Calculations on a Ga2Se3 monolayer (α-In2Se3 prototype) (at +4% biaxial strain, uniform polarization reversal at fixed lattice, starting with the fourfold metal below and sixfold above, s is the path length over all atoms) with r²SCAN+rVV10 (remark: not checked against measurements) yield an energy relative to the start at s = 2.17 Å of -40.7 meV per 5-atom cell and an energy relative to the start at s = 2.46 Å of -43.5 meV per 5-atom cell.